Calculated properties

## Ge7C in C2/m, #12, neutral carbon-site vacancy, C-rich case, periodic cell with 32 atoms
DFT-PBEsol results
defect formation enthalpy ΔH_f: -1.15 eV

## In3As2Sb in P3m1, #156, neutral indium-on-arsenic antisite (site 1 of 2), vs. pure elements, 24 atoms/cell
DFT-PBEsol results
remark: doubtful
defect formation enthalpy ΔH_f: 1.57 eV